## GeSb2Te4 (0001) (R-3m) covered by Ta2Te3 (20-1) (C2/m)
r2SCAN+rVV10 results
remark: this method failed a lab check: work of separation
work of separation: 0.25 J/m²